First-principles data

| compound | space group | case | theory | remark | result | expt. |
|---|---|---|---|---|---|---|
| Ca2Sc2O5 | P4/mmm | - | r²SCAN | - | formation enthalpy -3.4 eV atom⁻¹ | - |
| Rb2I2BrCl | Cm | 1 + 1 superlattice | GGA-PBEsol | - | formation enthalpy -1.4 eV atom⁻¹ | - |
| Nb2TaIr | P4_2/mmc | - | vdW-DF-cx | - | computed band gap Eg 0.0 eV | - |
| Fe2B | C2/m | - | AM05 | doubtful: it includes the strain energy of another functional's geometry | formation enthalpy -0.3 eV atom⁻¹ | Fe2B (I4/mcm): formation enthalpy -71.13 kJ/mol (298 K) |
| BeZn3Te4 | R3m | +4.5% shear deformation between [1-100] and [0001] | GGA-PBEsol | without LO-TO splitting | ω_max(Γ) 467 cm⁻¹ | - |
| Fe6AlGe | P4/mmm | - | GGA-PBEsol | - | bulk modulus B0 200 GPa | - |
| SrTaP2O8 | C2/m | -1% (001) biaxial strain | r²SCAN | - | volume 13 Å^3/atom | - |
| SrCdH2O2F2 | Pm | - | PBEsol+D3(BJ) | doubtful | hole conductivity effective mass (directional harmonic mean) 2.675 m_e | - |
| ordered HgS0.6Te0.4 | I-4m2 | - | GGA-PBEsol | - | formation enthalpy -0.2 eV atom⁻¹ | - |
| CoN | F-43m | - | WC | - | mean density of states in a window of roughly ±0.2 eV centred on EF 0.721 states/eV per atom; mean magnitude of the group velocity on the Fermi surface 4.972 10⁵ m/s | - |
| Ti2Te | P6_3/mmc | - | MACE-MPA-0 (machine-learned potential) | - | formation enthalpy -0.2 eV atom⁻¹ | - |
| TiAu2Zn | P4/mmm | in the unit cell of ScAu2Zn | DFT-LDA | - | magnetic moment per atom 0.2 μB per atom | - |
| Ca2TiPtO6 | I4/m | - | GGA-PBEsol | - | formation enthalpy -2.4 eV atom⁻¹ | - |
| MnFeCo6B4 | Amm2 | - | GGA-PBEsol | - | bulk modulus B0 265 GPa | - |
| CaGeBr4 | C2/m | - | rVV10 | doubtful | hole conductivity effective mass (directional harmonic mean) 1.012 m_e | - |
| Ta2NbAsP2 | Amm2 | - | r²SCAN | - | formation enthalpy -0.9 eV atom⁻¹ | - |
| LaSc2Ga3 | P4/mmm | +1.6% biaxial strain in the (001) plane | r2SCAN+D3(BJ)-ATM | - | mean density of states in a window of roughly ±0.2 eV centred on EF 0.464 states/eV per atom; elastic strain energy 3.588 meV atom⁻¹; ⟨σ∥⟩ (tension positive) 1.642 GPa | - |
| ordered Sn0.25Si0.75 | Cm | in the unit cell of GeSi3 | HSE | - | computed minimum direct energy gap 0.851 eV | - |
| wolframite-type NiMoO4 | P2/c | +2.4% uniaxial strain along [100] | GGA-PBEsol | not the ground state | volume 10 Å^3/atom | - |
| ScNiAl | P6_3/mmc | - | HSE | doubtful: it includes the strain energy of another functional's geometry | formation enthalpy -0.6 eV atom⁻¹ | - |
| Ba2SbBr | R-3m | - | PET-OMAD-S (machine-learned potential) | without LO-TO splitting | ω_max(Γ) 113 cm⁻¹ | - |
| beta-BeO | - | - | HSE06+BSE | - | EB of the lowest-lying direct exciton 0.742 eV; BSE refractive index at 589 nm 1.753 | BeO (hexagonal, P63mc): refractive index 1.719 (293 K); BeO (wurtzite, P63mc): exciton binding energy 175 meV |
| SrPbBrCl3 | Pmm2 | - | GGA-PBEsol | - | electron effective mass m* 0.41 m_e | - |
| RbNa2OCl | P4/mbm | - | HSE | - | median energy of optical transitions 9.930 eV | - |
| MgLu2TiO6 | R-3 | - | PET-OMAD-S (machine-learned potential) | - | bulk modulus B0 128 GPa | - |
| Mg2ZnS3 | Cc | - | HSE | - | mean bond length between the S site and its 4 nearest neighbours 2.419 Å | - |
| YZn3Al4 | P4/mmm | - | HSE | - | volume 18 Å^3/atom | - |
| Nb3MoS5Se3 | P3m1 | - | rVV10 | - | formation enthalpy -1.0 eV atom⁻¹ | - |
| ordered Ba0.5Ca0.5Se | P4/mmm | - | r²SCAN | - | theoretical density 4.342 g/cc; mean nearest-neighbour distance 3.174 Å; average distance d_avg from Ba to the 6 nearest atoms 3.177 Å; average distance d_avg from Ca to the 6 nearest atoms 3.177 Å | - |
| CaCdYZn | P4mm | - | DFT-LDA | - | volume 23 Å^3/atom | - |
| VNb2 | I4/mmm | - | PET-OMAD-S (machine-learned potential) | without LO-TO splitting | ω_max(Γ) 186 cm⁻¹ | - |
| VB2 | P63/mmc | - | PBEsol+DMFT | - | largest screened d-shell local moment in the paramagnetic phase 0.105 μ_B; maximum instantaneous local moment of a d shell 1.766 μ_B; quasiparticle mass enhancement 1/Z 1.171 | - |